Simulation summary

Task: estimate the HSE06 result for O on N's site next to Ti on Al's site in wurtzite AlN (P63mc) (charge -1, spin 3/2, about C1 symmetry, nucleus: Al with 4 N at 1.87 to 1.90 Å, 5.3 Å from the atom with the most spin) (remark: the isotropic part lacks core polarization).
Answer: isotropic component of the aluminum-27 hyperfine interaction 8.28 MHz and ²⁷Al dipolar hyperfine coupling b (A_∥ = a_iso + 2b) 0.51 MHz